Within HSE12s, hexagonal Sc3In (P63/mmc) is found to have a near-Fermi-level density of states (DOS, window half-width ≈ 0.2 eV) of 1.313 states/eV per atom. Within r²SCAN, Nb4GeSn3 (P-43m) is found to have a near-Fermi-level density of states (DOS, window half-width ≈ 0.2 eV) of 1.174 states/eV per atom. platinum nickel germanide (PtNi3Ge2) (P4mm) was studied in mBEEF, where its near-Fermi-level density of states (DOS, window half-width ≈ 0.2 eV) equals 0.231 states/eV per atom. Within HSE, CrSe2 (R-3m) is found to have a near-Fermi-level density of states (DOS, window half-width ≈ 0.2 eV) of 0.372 states/eV per atom, an electron spin polarization in an energy window around EF of 34.40 % and a largest local spin magnetic moment μ_spin of 2.989 μB. Within r²SCAN+rVV10, Sn2SSe2Te (P3m1) is found to have a near-Fermi-level density of states (DOS, window half-width ≈ 0.2 eV) of 0.182 states/eV per atom. Within HSE, tantalum aluminum silicide (Ta2Al3Si) (Fmmm) is found to have a near-Fermi-level density of states (DOS, window half-width ≈ 0.2 eV) of 0.200 states/eV per atom, an isotropic shear modulus μ (Hill approximation) of 43.59 GPa, an isotropic Young's modulus in the Voigt–Reuss–Hill (VRH) scheme of 116.1 GPa, a VRH Poisson's ratio of 0.331, a vL (polycrystal) of 5.160 km/s and a transverse wave speed cT in a polycrystalline solid of 2.591 km/s. Within GGA-PBEsol, Ba2SbZnN (P4/mmm) (remark: doubtful) is found to have a near-Fermi-level density of states (DOS, window half-width ≈ 0.2 eV) of 0.598 states/eV per atom. Within r²SCAN, fcc copper (-1% strain applied along the [001] axis) is found to have a near-Fermi-level density of states (DOS, window half-width ≈ 0.2 eV) of 0.285 states/eV per atom, an average Fermi velocity of 11.41 10⁵ m/s, an unscreened plasma energy averaged over polarisation directions of 9.280 eV, a Drude ħω_p (ab-plane component) of 9.281 eV, an unscreened plasma frequency along c of 9.278 eV and a product of resistivity and electron mean free path, averaged over directions of 6.550 10⁻¹⁶ Ω m². Experiment gives unstrained Cu (Fm-3m) a plasma energy of 8.88 eV (Drude fit to measured dielectric function), a plasma energy of 9.3 eV (optical constants) and a plasma energy of 9.3 eV (bulk). K3NaN4F2 (Cm) was studied in optB88-vdW, where its near-Fermi-level density of states (DOS, window half-width ≈ 0.2 eV) equals 0.450 states/eV per atom. Sc5Co4Pd intermetallic (P4/mmm) was studied in r²SCAN (remark: doubtful: the cells may be in different spin or electronic states, so their differences needn't come from the stated change), where its near-Fermi-level density of states (DOS, window half-width ≈ 0.2 eV) equals 0.482 states/eV per atom. Ti6Ga2C (P4/mmm) (+2% uniaxial strain along [001]) was studied in LDA (VWN), where its near-Fermi-level density of states (DOS, window half-width ≈ 0.2 eV) equals 1.059 states/eV per atom. MoGe (P213) was studied in HSE12, where its near-Fermi-level density of states (DOS, window half-width ≈ 0.2 eV) equals 0.457 states/eV per atom. CaAlSi (I41md) was studied in r²SCAN+SOC, where its near-Fermi-level density of states (DOS, window half-width ≈ 0.2 eV) equals 0.336 states/eV per atom. fcc calcium (Fm-3m) (-1.5% strain applied along the [111] axis) was studied in WC, where its near-Fermi-level density of states (DOS, window half-width ≈ 0.2 eV) equals 1.279 states/eV per atom, its average Fermi velocity equals 3.720 10⁵ m/s, its unscreened plasma energy averaged over polarisation directions equals 4.155 eV, its Drude ħω_p (ab-plane component) equals 4.223 eV, its unscreened plasma frequency along c equals 4.014 eV and its product of resistivity and electron mean free path, averaged over directions equals 12.55 10⁻¹⁶ Ω m². NbVMn2 intermetallic (Fm-3m) was studied in r²SCAN+rVV10, where its near-Fermi-level density of states (DOS, window half-width ≈ 0.2 eV) equals 0.345 states/eV per atom. scandium niobium oxide (Sc3NbO) (Pm-3m) was studied in GGA-PBEsol, where its near-Fermi-level density of states (DOS, window half-width ≈ 0.2 eV) equals 1.165 states/eV per atom, its isotropic shear modulus μ (Hill approximation) equals 56.78 GPa, its isotropic Young's modulus in the Voigt–Reuss–Hill (VRH) scheme equals 145.9 GPa, its C11 equals 168.5 GPa, its C12 equals 85.01 GPa and its C44 equals 69.78 GPa. Within HSE, ZnPt2Si2 (C2/m) (on the lattice of MgPt2Si2) is found to have a near-Fermi-level density of states (DOS, window half-width ≈ 0.2 eV) of 0.278 states/eV per atom. Within GGA-PBEsol, hafnium ruthenium germanide (HfRu2Ge) (Fm-3m) is found to have a near-Fermi-level density of states (DOS, window half-width ≈ 0.2 eV) of 0.096 states/eV per atom, an isotropic shear modulus μ (Hill approximation) of 108.0 GPa, an isotropic Young's modulus in the Voigt–Reuss–Hill (VRH) scheme of 281.4 GPa, a C11 of 405.8 GPa, a C12 of 154.1 GPa and a C44 of 97.47 GPa. Within r²SCAN+rVV10, Co3Cd2B2 (Cmmm) is found to have a near-Fermi-level density of states (DOS, window half-width ≈ 0.2 eV) of 0.286 states/eV per atom, an electron spin polarization in an energy window around EF of -18.24 % and a largest local spin magnetic moment μ_spin of 1.882 μB. Within r²SCAN, copper tin antimonide (Cu2SnSb) (R3m) is found to have a near-Fermi-level density of states (DOS, window half-width ≈ 0.2 eV) of 0.399 states/eV per atom, an average Fermi velocity of 9.512 10⁵ m/s, an unscreened plasma energy averaged over polarisation directions of 7.283 eV, a Drude ħω_p (ab-plane component) of 7.006 eV, an unscreened plasma frequency along c of 7.807 eV and a product of resistivity and electron mean free path, averaged over directions of 9.522 10⁻¹⁶ Ω m². Within r²SCAN, TaNb3C2N2 (P-6m2) is found to have a near-Fermi-level density of states (DOS, window half-width ≈ 0.2 eV) of 0.392 states/eV per atom. Within TM, Hf2GaAl3 intermetallic (R-3m) is found to have a near-Fermi-level density of states (DOS, window half-width ≈ 0.2 eV) of 0.339 states/eV per atom. Within BEEF-vdW, titanium vanadium silicide (Ti2VSi2) (P4/mbm) (-1% strain applied along the [110] axis) is found to have a near-Fermi-level density of states (DOS, window half-width ≈ 0.2 eV) of 0.557 states/eV per atom, a strain energy per atom of 1.225 meV/atom and a stress along the uniaxial loading direction (positive for tension) of -2.745 GPa. Within GGA-PBEsol, beta-WB (Cmcm) is found to have a near-Fermi-level density of states (DOS, window half-width ≈ 0.2 eV) of 0.395 states/eV per atom and an average Fermi velocity of 6.723 10⁵ m/s.